Calculated properties

We ran r²SCAN on interstitial S in ScAl (space group Pm-3m) (under 1 bar of S2, if no compound forms) (remark: not checked against measurements; beyond the dilute limit, so only a formal value) and found that its base-10 logarithm of the solid solubility of sulfur at 100 °C in atoms per matrix atom is 8.9, its base-10 logarithm of the solid solubility of sulfur at 400 °C in atoms per matrix atom is 2.7 and its base-10 logarithm of the solid solubility of sulfur at 800 °C in atoms per matrix atom is -0.1.
When a sulfur interstitial (S_i) in tantalum (Ta) (space group P4_2/mnm) (under 1 bar each of H2S and H2, if no compound forms) is calculated with r²SCAN (remark: not checked against measurements; beyond the dilute limit, so only a formal value), the base-10 logarithm of the solid solubility of sulfur at 100 °C in atoms per matrix atom is 2.5, the base-10 logarithm of the solid solubility of sulfur at 400 °C in atoms per matrix atom is -0.1 and the base-10 logarithm of the solid solubility of sulfur at 800 °C in atoms per matrix atom is -1.2.
When a sulfur interstitial (S_i) in ruthenium (Ru) (space group P6_3/mmc) (under 1 bar of S2, if no compound forms) is calculated with PBEsol on rescaled r2SCAN geometries (remark: not checked against measurements; the small cell strains the interstitial, raising its energy), the base-10 logarithm of the solid solubility of sulfur at 100 °C in atoms per matrix atom is -48.3, the base-10 logarithm of the solid solubility of sulfur at 400 °C in atoms per matrix atom is -29.2 and the base-10 logarithm of the solid solubility of sulfur at 800 °C in atoms per matrix atom is -20.3.
We ran r²SCAN on interstitial S in TiSi2 (space group Fddd) (S takes a site of Si and pushes that atom out, under 1 bar of S2, if no compound forms) (remark: not checked against measurements; the lowest interstitial has a host atom off its site, which may take a high barrier to reach) and found that its base-10 logarithm of the solid solubility of sulfur at 800 °C in atoms per matrix atom is -12.1.